{"compound": "Ag2Te2S", "space_group": "C2/m", "system": "+3% uniaxial strain along [010]", "method": "PET-OMat-S (machine-learned potential)", "energy difference ΔE with respect to the unstrained lattice [meV per atom]": 2.248, "uniaxial stress (tension positive) [GPa]": 0.816}